low-density amorphous InGaZnO4 (mass density 4.75 g/cm³) containing an O_i defect, at a site where it rests at charge 0 as a peroxide ion, with O bonded to Ga at 1.91 Å, In at 2.21 Å, and O bonded to Zn at 2.06 Å, In at 2.22 Å | HSE06 (relaxed in HSE06) (remark: a learned potential made the glass; not checked against measurements, and a related check on crystals missed; one site in one model; a lower form of another sort isn't counted) | transition level below conduction band (0/-1) 0.93 eV | transition level below conduction band (-1/-2) 1.33 eV | transition level above valence band (0/-1) 1.38 eV | transition level above valence band (-1/-2) 0.98 eV